DFT results

Calculations on CH4* → CH3* + H* on Ru(10-11) with harmonic transition-state theory on r2SCAN+rVV10//rev-vdW-DF2 (remark: the same calculation in rev-vdW-DF2 missed its lab check on barriers) yield a log10 of the forward rate constant in s⁻¹ (200 °C) of 6.6, a log10 of the forward rate constant in s⁻¹ (300 °C) of 7.5, a log10 of the forward rate constant in s⁻¹ (400 °C) of 8.1, a log10 of the backward rate constant in s⁻¹ (300 °C, per site at unit coverages) of 1.3 and a log10 of the reaction probability per collision from the gas (300 °C) of -3.4.
Calculations on SiHCl* → SiH* + Cl* on Mo(321) with harmonic transition-state theory on optB88-vdW//rev-vdW-DF2 (remark: the same calculation in rev-vdW-DF2 missed its lab check on barriers) yield a log10 of the forward rate constant in s⁻¹ (200 °C) of 11.2, a log10 of the forward rate constant in s⁻¹ (300 °C) of 11.4, a log10 of the forward rate constant in s⁻¹ (400 °C) of 11.5 and a log10 of the backward rate constant in s⁻¹ (300 °C, per site at unit coverages) of 1.0.
With harmonic transition-state theory on RPBE//rev-vdW-DF2, we obtain for the elementary step CpH* → (Cp)* + H* on the Al termination of Al3Ti(110) a log10 of the forward rate constant in s⁻¹ (200 °C) of 7.1, a log10 of the forward rate constant in s⁻¹ (300 °C) of 8.3, a log10 of the forward rate constant in s⁻¹ (400 °C) of 9.2 and a log10 of the reaction probability per collision from the gas (300 °C) of -9.4.
Calculations on the reaction AlH(N(CH3)3)* → AlH* + N(CH3)3* on Al-terminated Al3Ta(110) with harmonic transition-state theory on RPBE//rev-vdW-DF2 yield a log10 of the forward rate constant in s⁻¹ (200 °C) of 7.7, a log10 of the forward rate constant in s⁻¹ (300 °C) of 8.7, a log10 of the forward rate constant in s⁻¹ (400 °C) of 9.5 and a log10 of the backward rate constant in s⁻¹ (300 °C, per site at unit coverages) of 9.7.
With harmonic transition-state theory on rev-vdW-DF2, we obtain for scission of SiCl2F2* into SiClF2* and Cl* on the (100) face of the δ phase of Ni2Si terminated by Ni (axes b < a < c) (remark: this method missed its lab check on barriers) a log10 of the forward rate constant in s⁻¹ (200 °C) of 9.7, a log10 of the forward rate constant in s⁻¹ (300 °C) of 10.2, a log10 of the forward rate constant in s⁻¹ (400 °C) of 10.5, a log10 of the backward rate constant in s⁻¹ (300 °C, per site at unit coverages) of 0.1 and a log10 of the reaction probability per collision from the gas (300 °C) of -0.5.
Calculations on the reaction Mo(CH3NCH2)(N(CH3)2)* → Mo(N(CH3)2)* + CH3NCH2* on Si-terminated tetragonal MoSi2(112) with harmonic transition-state theory on RPBE//rev-vdW-DF2 yield a log10 of the forward rate constant in s⁻¹ (200 °C) of 3.1, a log10 of the forward rate constant in s⁻¹ (300 °C) of 5.0, a log10 of the forward rate constant in s⁻¹ (400 °C) of 6.4 and a log10 of the backward rate constant in s⁻¹ (300 °C, per site at unit coverages) of 7.7.
With harmonic transition-state theory on optB88-vdW//rev-vdW-DF2, we obtain for *BHOC(CF3)(CHC(CF3)(O)) dissociation to *hfac + *BH on Rh(111) (hfac: hexafluoroacetylacetonate) (remark: the same calculation in rev-vdW-DF2 missed its lab check on barriers) a log10 of the forward rate constant in s⁻¹ (200 °C) of -0.4, a log10 of the forward rate constant in s⁻¹ (300 °C) of 2.0, a log10 of the forward rate constant in s⁻¹ (400 °C) of 3.7 and a log10 of the backward rate constant in s⁻¹ (300 °C, per site at unit coverages) of 7.0.
With harmonic transition-state theory on RPBE//rev-vdW-DF2, we obtain for the Ti(HBr)NBr2* fragmentation step giving TiNBr2* + HBr* on a TiN(100) slab with an N/Ti mixed termination (remark: a bond is so stretched that an adsorbate may be little more than its pieces; freeing the products takes more than this barrier; a reactant or product has no intact minimum) a log10 of the forward rate constant in s⁻¹ (200 °C) of 12.8, a log10 of the forward rate constant in s⁻¹ (300 °C) of 12.8 and a log10 of the forward rate constant in s⁻¹ (400 °C) of 12.7.
Calculations on the reaction CNH* → CN* + H* on Al/Ni-terminated NiAl(110) with harmonic transition-state theory on rev-vdW-DF2 (remark: this method missed its lab check on barriers) yield a log10 of the forward rate constant in s⁻¹ (200 °C) of 4.9, a log10 of the forward rate constant in s⁻¹ (300 °C) of 6.4, a log10 of the forward rate constant in s⁻¹ (400 °C) of 7.5 and a log10 of the backward rate constant in s⁻¹ (300 °C, per site at unit coverages) of 4.1.
Calculations on the reaction TaF5* → TaF4* + F* on N-terminated ε-TaN(10-11) with harmonic transition-state theory on RPBE//rev-vdW-DF2 (remark: no saddle was found on the path) yield a log10 of the forward rate constant in s⁻¹ (200 °C) of 13.0, a log10 of the forward rate constant in s⁻¹ (300 °C) of 13.1, a log10 of the forward rate constant in s⁻¹ (400 °C) of 13.1, a log10 of the backward rate constant in s⁻¹ (300 °C, per site at unit coverages) of 3.8 and a log10 of the reaction probability per collision from the gas (300 °C) of 0.0.
Calculations on the reaction CNH* → CN* + H* on Mo/N-terminated β-Mo2N(001) with harmonic transition-state theory on RPBE//rev-vdW-DF2 (remark: the program warned about an electronic state) yield a log10 of the forward rate constant in s⁻¹ (200 °C) of 5.5, a log10 of the forward rate constant in s⁻¹ (300 °C) of 6.9 and a log10 of the forward rate constant in s⁻¹ (400 °C) of 7.9.
Calculations on the reaction CHC* → C2* + H* on Si-terminated HfSi(210) (axes b < c < a) with harmonic transition-state theory on optB88-vdW//rev-vdW-DF2 (remark: the same calculation in rev-vdW-DF2 missed its lab check on barriers) yield a log10 of the forward rate constant in s⁻¹ (200 °C) of 3.8, a log10 of the forward rate constant in s⁻¹ (300 °C) of 5.5, a log10 of the forward rate constant in s⁻¹ (400 °C) of 6.7 and a log10 of the backward rate constant in s⁻¹ (300 °C, per site at unit coverages) of 6.5.
Calculations on the reaction Pt(CH2CHCH2)* + H* → Pt* + CH3CHCH2* on Si-terminated PtSi(011) (axes b < a < c) with harmonic transition-state theory on RPBE//rev-vdW-DF2 (remark: the saddle is mainly another motion than the bond's breaking) yield a log10 of the forward rate constant in s⁻¹ (200 °C, per site at unit coverages) of -3.7, a log10 of the forward rate constant in s⁻¹ (300 °C, per site at unit coverages) of -0.8, a log10 of the forward rate constant in s⁻¹ (400 °C, per site at unit coverages) of 1.3 and a log10 of the backward rate constant in s⁻¹ (300 °C, per site at unit coverages) of 2.6.
With harmonic transition-state theory on optB88-vdW//rev-vdW-DF2, we obtain for the reaction chain-C6* → CCCCC* + C* on Al-terminated θ-CuAl2(001) (chain-C6: a chain of bare carbon atoms) (remark: the same calculation in rev-vdW-DF2 missed its lab check on barriers; the surface itself rearranges) a log10 of the forward rate constant in s⁻¹ (200 °C) of -1.3, a log10 of the forward rate constant in s⁻¹ (300 °C) of 1.2, a log10 of the forward rate constant in s⁻¹ (400 °C) of 2.9 and a log10 of the backward rate constant in s⁻¹ (300 °C, per site at unit coverages) of 0.5.
With harmonic transition-state theory on optB88-vdW//rev-vdW-DF2, we obtain for the decomposition of adsorbed SiH3N(C(CH3)(NCH(CH3)2))(CH(CH3)2) to adsorbed SiH2N(C(CH3)(NCH(CH3)2))(CH(CH3)2) and an adsorbed hydrogen atom on the Co/Si-terminated (100) surface of CoSi (remark: the same calculation in rev-vdW-DF2 missed its lab check on barriers; it probably has a faster way to split) a log10 of the forward rate constant in s⁻¹ (200 °C) of 8.6, a log10 of the forward rate constant in s⁻¹ (300 °C) of 9.5, a log10 of the forward rate constant in s⁻¹ (400 °C) of 10.1, a log10 of the backward rate constant in s⁻¹ (300 °C, per site at unit coverages) of 7.4 and a log10 of the reaction probability per collision from the gas (300 °C) of 0.0.
Calculations on the reaction Co(EtCp)2* → Co(EtCp)* + (EtCp)* on Si-terminated CoSi2(111) with harmonic transition-state theory on rev-vdW-DF2 (remark: this method missed its lab check on barriers; the saddle is mainly another motion than the bond's breaking) yield a log10 of the forward rate constant in s⁻¹ (200 °C) of -7.8, a log10 of the forward rate constant in s⁻¹ (300 °C) of -4.0, a log10 of the forward rate constant in s⁻¹ (400 °C) of -1.4, a log10 of the backward rate constant in s⁻¹ (300 °C, per site at unit coverages) of -16.3 and a log10 of the reaction probability per collision from the gas (300 °C) of -8.2.
Calculations on the surface reaction SiH2I2_ads → SiHI2_ads + H_ads on NiSi(010) terminated by both Ni and Si atoms (axis convention b < a < c) with harmonic transition-state theory on rev-vdW-DF2 (remark: this method missed its lab check on barriers) yield a log10 of the forward rate constant in s⁻¹ (200 °C) of 12.9, a log10 of the forward rate constant in s⁻¹ (300 °C) of 13.0, a log10 of the forward rate constant in s⁻¹ (400 °C) of 13.0 and a log10 of the reaction probability per collision from the gas (300 °C) of 0.0.
Calculations on the reaction TiF2* + H* → TiF* + HF* on Si-terminated C54-TiSi2(111) with harmonic transition-state theory on optB88-vdW//rev-vdW-DF2 (remark: the same calculation in rev-vdW-DF2 missed its lab check on barriers; the saddle is only one stage's, and another may be higher; DFT didn't follow the whole path) yield a log10 of the forward rate constant in s⁻¹ (200 °C, per site at unit coverages) of -1.4, a log10 of the forward rate constant in s⁻¹ (300 °C, per site at unit coverages) of 1.1, a log10 of the forward rate constant in s⁻¹ (400 °C, per site at unit coverages) of 2.9 and a log10 of the backward rate constant in s⁻¹ (300 °C, per site at unit coverages) of 11.4.
With harmonic transition-state theory on optB88-vdW//rev-vdW-DF2, we obtain for the Ir(CH2CHCH2)(CO)3 + O → Ir(CH2CHCH)(CO)3 + OH reaction with all species adsorbed on Ir(211) (remark: the same calculation in rev-vdW-DF2 missed its lab check on barriers; the barrier may be far too high, as the path may not begin at the reactant's lowest pose; further bonds break past the saddle) a log10 of the forward rate constant in s⁻¹ (200 °C, per site at unit coverages) of -6.5, a log10 of the forward rate constant in s⁻¹ (300 °C, per site at unit coverages) of -3.1, a log10 of the forward rate constant in s⁻¹ (400 °C, per site at unit coverages) of -0.7 and a log10 of the backward rate constant in s⁻¹ (300 °C, per site at unit coverages) of -9.8.
With harmonic transition-state theory on RPBE//rev-vdW-DF2, we obtain for the reaction COOH* → CO* + OH* on Si-terminated NiSi2(111) a log10 of the forward rate constant in s⁻¹ (200 °C) of 5.0, a log10 of the forward rate constant in s⁻¹ (300 °C) of 6.4, a log10 of the forward rate constant in s⁻¹ (400 °C) of 7.3 and a log10 of the backward rate constant in s⁻¹ (300 °C, per site at unit coverages) of 1.5.
With harmonic transition-state theory on optB88-vdW//rev-vdW-DF2, we obtain for the elementary step Al(CH3CH(CH2)CH3)F2* ⟶ AlF2* + CH3CH(CH2)CH3* on Al/Co-terminated CoAl(110) (remark: the same calculation in rev-vdW-DF2 missed its lab check on barriers; an earlier saddle may be higher; no saddle was found on the path) a log10 of the forward rate constant in s⁻¹ (200 °C) of 10.3, a log10 of the forward rate constant in s⁻¹ (300 °C) of 10.9, a log10 of the forward rate constant in s⁻¹ (400 °C) of 11.3, a log10 of the backward rate constant in s⁻¹ (300 °C, per site at unit coverages) of 9.9 and a log10 of the reaction probability per collision from the gas (300 °C) of 0.0.
Calculations on the reaction Al(CH3CH(CH3)O)(N(CH3)2)* → Al(N(CH3)2)* + CH3CH(CH3)O* on Al-terminated γ-TiAl(110) with harmonic transition-state theory on optB88-vdW//rev-vdW-DF2 (remark: the same calculation in rev-vdW-DF2 missed its lab check on barriers) yield a log10 of the forward rate constant in s⁻¹ (200 °C) of 4.8, a log10 of the forward rate constant in s⁻¹ (300 °C) of 6.4, a log10 of the forward rate constant in s⁻¹ (400 °C) of 7.4 and a log10 of the backward rate constant in s⁻¹ (300 °C, per site at unit coverages) of 10.9.
With harmonic transition-state theory on rev-vdW-DF2, we obtain for SiF2CH3* → CH3* + SiF2* on Si-terminated tetragonal WSi2(112) (remark: this method missed its lab check on barriers; only an estimate, as no saddle converged) a log10 of the forward rate constant in s⁻¹ (200 °C) of 2.4, a log10 of the forward rate constant in s⁻¹ (300 °C) of 4.1, a log10 of the forward rate constant in s⁻¹ (400 °C) of 5.2 and a log10 of the backward rate constant in s⁻¹ (300 °C, per site at unit coverages) of 3.0.
With harmonic transition-state theory on rev-vdW-DF2, we obtain for surface decomposition of SiFI₃* to SiI₃* + F* on the Si termination of Mo₃Si(110) (remark: this method missed its lab check on barriers) a log10 of the forward rate constant in s⁻¹ (200 °C) of -3.8, a log10 of the forward rate constant in s⁻¹ (300 °C) of -0.8, a log10 of the forward rate constant in s⁻¹ (400 °C) of 1.3, a log10 of the backward rate constant in s⁻¹ (300 °C, per site at unit coverages) of -1.4 and a log10 of the reaction probability per collision from the gas (300 °C) of 0.0.
Calculations on adsorbed NbI2 + adsorbed H → adsorbed NbI + adsorbed HI on Si-terminated NbSi2(10-12) with harmonic transition-state theory on RPBE//rev-vdW-DF2 (remark: the surface itself rearranges; a lower path, on which other bonds change too, may exist) yield a log10 of the forward rate constant in s⁻¹ (200 °C, per site at unit coverages) of -7.4, a log10 of the forward rate constant in s⁻¹ (300 °C, per site at unit coverages) of -3.7, a log10 of the forward rate constant in s⁻¹ (400 °C, per site at unit coverages) of -1.1 and a log10 of the backward rate constant in s⁻¹ (300 °C, per site at unit coverages) of 6.1.